Computed values

Q: What does rev-vdW-DF2 give for TiF4 on the Si/Ti-terminated C54 TiSi2(131) surface (a < b < c setting) (remark: this method missed its lab check on binding energies; some starts fell apart, so it may be short-lived)?
A: The harmonic-oscillator adsorption free energy at 10 Pa, 200 °C is -1.30 eV, the harmonic-oscillator adsorption free energy at 10 Pa, 300 °C is -1.05 eV and the harmonic-oscillator adsorption free energy at 10 Pa, 400 °C is -0.80 eV.

Q: What does rev-vdW-DF2 give for CH2CO on Rh(111) (remark: this method missed its lab check on binding energies)?
A: The harmonic-oscillator adsorption free energy at 10 Pa, 200 °C is -0.43 eV, the harmonic-oscillator adsorption free energy at 10 Pa, 300 °C is -0.16 eV and the harmonic-oscillator adsorption free energy at 10 Pa, 400 °C is 0.11 eV.

Q: What does optB88-vdW//rev-vdW-DF2 give for H2 adsorbed on Ir(211) (remark: the same calculation in rev-vdW-DF2 missed its lab check on binding energies; some starts fell apart, so it may be short-lived)?
A: The harmonic-oscillator adsorption free energy at 10 Pa, 200 °C is 0.63 eV, the harmonic-oscillator adsorption free energy at 10 Pa, 300 °C is 0.76 eV and the harmonic-oscillator adsorption free energy at 10 Pa, 400 °C is 0.89 eV.

Task: estimate the rev-vdW-DF2 result for adsorbed Si2H6 on the Mo–Si-terminated t-MoSi2(110) surface (t = tetragonal) (remark: this method missed its lab check on binding energies; an adsorbate has partly split).
Answer: harmonic-oscillator adsorption free energy at 10 Pa, 200 °C -0.89 eV, harmonic-oscillator adsorption free energy at 10 Pa, 300 °C -0.63 eV and harmonic-oscillator adsorption free energy at 10 Pa, 400 °C -0.36 eV

Task: estimate the rev-vdW-DF2 result for MoO2 on Mo(321) (remark: this method missed its lab check on binding energies).
Answer: harmonic-oscillator adsorption free energy at 10 Pa, 200 °C -6.23 eV, harmonic-oscillator adsorption free energy at 10 Pa, 300 °C -5.93 eV and harmonic-oscillator adsorption free energy at 10 Pa, 400 °C -5.64 eV

Task: estimate the rev-vdW-DF2 result for cyclo[CH2CH2CH2CH2CH2CH2CHCH] on Si-terminated PtSi(011) (axes b < a < c) (remark: this method missed its lab check on binding energies).
Answer: harmonic-oscillator adsorption free energy at 10 Pa, 200 °C -0.43 eV, harmonic-oscillator adsorption free energy at 10 Pa, 300 °C -0.14 eV and harmonic-oscillator adsorption free energy at 10 Pa, 400 °C 0.15 eV

Q: What does RPBE//rev-vdW-DF2 give for I2 adsorbed on the Al-terminated Al3Ta(110) surface (remark: the same calculation in rev-vdW-DF2 missed its lab check on binding energies; some starts fell apart, so it may be short-lived)?
A: The harmonic-oscillator adsorption free energy at 10 Pa, 200 °C is 0.12 eV, the harmonic-oscillator adsorption free energy at 10 Pa, 300 °C is 0.35 eV and the harmonic-oscillator adsorption free energy at 10 Pa, 400 °C is 0.58 eV.

Task: estimate the optB88-vdW//rev-vdW-DF2 result for I adsorbed atomically on IrSi(011) with Si termination (axes b < a < c) (remark: the same calculation in rev-vdW-DF2 missed its lab check on binding energies).
Answer: harmonic-oscillator adsorption free energy at 10 Pa, 200 °C -1.57 eV, harmonic-oscillator adsorption free energy at 10 Pa, 300 °C -1.36 eV and harmonic-oscillator adsorption free energy at 10 Pa, 400 °C -1.16 eV

Task: estimate the rev-vdW-DF2 result for AlH3(N(CH3)3) adsorbed at the Al/Co-terminated (110) face of CoAl (remark: this method missed its lab check on binding energies).
Answer: harmonic-oscillator adsorption free energy at 10 Pa, 200 °C -2.14 eV, harmonic-oscillator adsorption free energy at 10 Pa, 300 °C -1.88 eV and harmonic-oscillator adsorption free energy at 10 Pa, 400 °C -1.62 eV

Q: What does rev-vdW-DF2 give for Ir(CH2CHCH2)3 on Al/Ir-terminated IrAl(110) (remark: this method missed its lab check on binding energies)?
A: The harmonic-oscillator adsorption free energy at 10 Pa, 200 °C is 0.67 eV, the harmonic-oscillator adsorption free energy at 10 Pa, 300 °C is 0.96 eV and the harmonic-oscillator adsorption free energy at 10 Pa, 400 °C is 1.25 eV.

Q: What does rev-vdW-DF2 give for C2H2 on Al/Rh-terminated RhAl(110) (remark: this method missed its lab check on binding energies)?
A: The harmonic-oscillator adsorption free energy at 10 Pa, 200 °C is -1.12 eV, the harmonic-oscillator adsorption free energy at 10 Pa, 300 °C is -0.86 eV and the harmonic-oscillator adsorption free energy at 10 Pa, 400 °C is -0.60 eV.

Task: estimate the optB88-vdW//rev-vdW-DF2 result for Si2H6 adsorbed on Si-terminated TaSi2(10-12) (remark: the same calculation in rev-vdW-DF2 missed its lab check on binding energies; an adsorbate has partly split).
Answer: harmonic-oscillator adsorption free energy at 10 Pa, 200 °C 0.14 eV, harmonic-oscillator adsorption free energy at 10 Pa, 300 °C 0.41 eV and harmonic-oscillator adsorption free energy at 10 Pa, 400 °C 0.68 eV

Q: What does r²SCAN+rVV10//rev-vdW-DF2 give for HCN on Ru(10-11) (remark: the same calculation in rev-vdW-DF2 missed its lab check on binding energies)?
A: The harmonic-oscillator adsorption free energy at 10 Pa, 200 °C is -1.43 eV, the harmonic-oscillator adsorption free energy at 10 Pa, 300 °C is -1.18 eV and the harmonic-oscillator adsorption free energy at 10 Pa, 400 °C is -0.92 eV.

Task: estimate the rev-vdW-DF2 result for AlH2F adsorbed on Al-terminated Al3Ti(110) (remark: this method missed its lab check on binding energies).
Answer: harmonic-oscillator adsorption free energy at 10 Pa, 200 °C -0.55 eV, harmonic-oscillator adsorption free energy at 10 Pa, 300 °C -0.29 eV and harmonic-oscillator adsorption free energy at 10 Pa, 400 °C -0.03 eV

Task: estimate the rev-vdW-DF2 result for CO2 adsorbed on the Si-terminated NbSi2(10-12) surface (remark: this method missed its lab check on binding energies; the surface itself rearranges; some starts fell apart, so it may be short-lived).
Answer: harmonic-oscillator adsorption free energy at 10 Pa, 200 °C 0.57 eV, harmonic-oscillator adsorption free energy at 10 Pa, 300 °C 0.81 eV and harmonic-oscillator adsorption free energy at 10 Pa, 400 °C 1.05 eV

Task: estimate the rev-vdW-DF2 result for Ni(Me-amd)2 adsorbed on Ni(111) (Me-amd: N,N'-dimethylacetamidinate) (remark: this method missed its lab check on binding energies).
Answer: harmonic-oscillator adsorption free energy at 10 Pa, 200 °C -1.40 eV, harmonic-oscillator adsorption free energy at 10 Pa, 300 °C -0.98 eV and harmonic-oscillator adsorption free energy at 10 Pa, 400 °C -0.57 eV